First-principles data

According to r²SCAN+rVV10, TlHg$_2$Cl$_5$ (space group No. 11) has a volume of 27 Å³/atom.
According to r²SCAN, Zr$_3$ON (space group No. 148) has a spread of the superconducting gap over the Fermi surface in r2SCAN, with any correction for spin-orbit coupling of 28 %, a London penetration depth without defects in r2SCAN, with any correction for spin-orbit coupling of 85 nm, a coherence length without defects in r2SCAN, with any correction for spin-orbit coupling of 46 nm, a product of λ and the phonons' mean square energy in r2SCAN, with any correction for spin-orbit coupling of 680 meV² and a logarithmic mean energy of the phonons that couple in r2SCAN, with any correction for spin-orbit coupling of 25.7 meV.
At the r²SCAN level, Sc$_4$Zr$_3$O$_{12}$ (scandium zirconate) (space group No. 146) shows a volume of 12 Å³/atom.
At the DD-RSH-CAM with spin-orbit coupling level, AgMg$_2$AlS$_4$ (space group No. 121) shows a calculated excess of the least direct gap over the band gap by DD-RSH-CAM of 0.20 eV.
According to r²SCAN+rVV10, Bi$_2$Sb$_2$Te (space group No. 166) has a spin polarisation of the current, negative for the minority spin of 0.00 %, a root-mean-square Fermi velocity of 12.97 10⁵ m/s, a lowest plasma frequency of any direction of 8.50 eV, a resistivity times mean free path of 8.6 10⁻¹⁶ Ω m², a resistivity times mean free path, along the best axis of 7.8 10⁻¹⁶ Ω m² and a resistivity times mean free path, along the worst axis of 9.0 10⁻¹⁶ Ω m².
According to DD-r²SCANH with spin-orbit coupling, MgBe13Te14 (space group P3) has a calculated band gap of 3.0 eV.
According to r²SCAN+U, Ba$_2$FeScO$_6$ (space group No. 186) has a density of 5.68 g/cm³ and an energy above competing phases of -3 meV/atom.
According to HSE, CrWO$_4$ (space group No. 2) has a calculated band gap of 1.5 eV.
At the GGA-PBEsol level, Al$_3$Si (space group No. 221) shows a shear modulus of 24 GPa and a Young's modulus of 65 GPa.
At the r²SCAN level, the (10-10) surface of ScMoN2 (space group P63/mmc) shows a surface energy of 1.3 J/m2.
At the r²SCAN level, the (01-18) face of Sc$_2$Ta$_2$C$_3$N (space group No. 166) shows a work function of 3.5 eV.
According to r²SCAN+rVV10, Ge3Te2Se (space group P3m1) has an energy of formation of -0.1 eV/atom.
At the r²SCAN+rVV10, with HSE06's ε∞ level, LaO(O$_3$) (space group No. 31) shows a highest vibration at Γ, with the longitudinal shift of 1110 cm⁻¹ and a total width of the hyperbolic ranges of 374 cm⁻¹.
According to r²SCAN, BaCdGaF7 (space group C2/c) (temperature: 300) has a lattice thermal conductivity along c at 300 K by the Boltzmann equation in r2SCAN of 0.89 W/(m K).
According to r²SCAN+rVV10, HfZrS$_6$ (space group No. 6) has a shear modulus of 27 GPa and a Young's modulus of 68 GPa.
At the r²SCAN level, TiSn$_3$O$_8$ (space group No. 7) shows a net moment of 0.0 μB/atom.